First-principles data

NaPaI$_{4}$ (space group C2/m, #12) by HSE06 hybrid DFT -> calculated minimum direct band gap 1.00 eV
Na$_{2}$Ni(CO$_{3}$)(PO$_{4}$) (space group P1, #1) by HSE06 hybrid DFT -> calculated minimum direct band gap 1.14 eV
AmReH$_{9}$ (space group P6$_{3}$/mmc, #194) by HSE06 hybrid DFT -> calculated minimum direct band gap 1.32 eV
Bi$_{4}$CoS$_{7}$ (space group C2/m, #12) by r2SCAN meta-GGA -> calculated minimum direct band gap 0.99 eV, calculated E$_{g}$^SOC 0.45 eV
BaAlF$_{5}$ (space group C2/c, #15) by HSE06 hybrid DFT -> calculated minimum direct band gap 9.13 eV, calculated E$_{g}$^SOC 9.13 eV
C$_{2}$H$_{6}$N$_{6}$O$_{2}$ (space group Cc, #9) by HSE06 hybrid DFT -> calculated minimum direct band gap 4.13 eV, calculated E$_{g}$^SOC 4.09 eV
NaLi2CuF6 (space group R3) by HSE06 hybrid DFT -> calculated minimum direct band gap 4.44 eV
CsNaWS4 (space group P21/m) by HSE06 hybrid DFT -> calculated minimum direct band gap 2.82 eV, calculated E$_{g}$^SOC 2.65 eV, calculated SOC-corrected minimum direct gap 2.82 eV
NaErP2S6 (space group P-1) by HSE06 hybrid DFT (remark: 4f levels left out) -> calculated minimum direct band gap 3.61 eV
Sc$_{2}$Pd$_{2}$BiSb (space group Pm, #6) by HSE06 hybrid DFT -> calculated minimum direct band gap 0.39 eV, calculated E$_{g}$^SOC 0.29 eV, calculated SOC-corrected minimum direct gap 0.30 eV
Ba$_{3}$Be$_{2}$O$_{5}$ (space group P2$_{1}$/c, #14) by HSE06 hybrid DFT -> calculated minimum direct band gap 5.10 eV, calculated E$_{g}$^SOC 5.01 eV
Ba$_{4}$PdBi$_{2}$Sb$_{2}$ (space group C2/m, #12) by HSE06 hybrid DFT -> calculated minimum direct band gap 0.81 eV, calculated E$_{g}$^SOC 0.30 eV, calculated SOC-corrected minimum direct gap 0.63 eV
Li$_{5}$GaS$_{4}$ (space group P2$_{1}$/m, #11) by HSE06 hybrid DFT -> calculated minimum direct band gap 4.18 eV, calculated E$_{g}$^SOC 3.95 eV
SrHgO$_{2}$ (space group R-3m, #166) by GW (G0W0 from r2SCAN) -> calculated minimum direct band gap 4.95 eV, Z$_{VBM}$ 0.74, CBM quasiparticle weight Z 0.81, calculated E$_{g}$^SOC 4.58 eV, calculated SOC-corrected minimum direct gap 4.87 eV
Cs$_{2}$PbCdBr$_{6}$ (space group Fm-3m, #225) by r2SCAN+rVV10 -> calculated minimum direct band gap 3.06 eV, calculated E$_{g}$^SOC 2.04 eV
K$_{3}$Na$_{3}$NiF$_{8}$ (space group R-3m, #166) by HSE06 hybrid DFT -> calculated minimum direct band gap 6.30 eV